DFT results

HSE06 run on interstitial H in amorphous In-Sn oxide (In:Sn = 5:1), 18 sampled sites that can trap electrons, Fermi level at the conduction band minimum (remark: a learned potential made the glass; not checked against measurements) finished: fraction of sites for which q = +1 is the stable charge state = 100 %
HSE06 run on O vacancy filled by one H in amorphous In-Al-Zn oxide, In:Al:Zn atomic ratio 3:1:2, sample of 12 electron-trapping sites, Fermi energy at the conduction band edge (remark: a learned potential made the glass; not checked against measurements) finished: fraction of sites for which q = +1 is the stable charge state = 100 %
HISS run on a-Sn-Zn-O (Sn:Zn = 2:1) containing an H_i defect, sample of 12 electron-trapping sites, Fermi energy at the conduction band edge (remark: a learned potential made the glass; not checked against measurements) finished: fraction of sites for which q = +1 is the stable charge state = 83 %, fraction of sites for which q = -1 is the stable charge state = 17 %
HISS run on O vacancy capturing one H in amorphous Ga-Zn-O (Ga:Zn = 5:1), sample of 24 electron-trapping sites, Fermi energy at the conduction band edge (remark: a learned potential made the glass; not checked against measurements) finished: fraction of sites for which q = +1 is the stable charge state = 21 %
DD-PBE0 run on O vacancy capturing one H in amorphous In-Si-O (In:Si = 5:1), sample of 11 electron-trapping sites, Fermi energy at the conduction band edge (remark: a learned potential made the glass; not checked against measurements) finished: fraction of sites for which q = +1 is the stable charge state = 100 %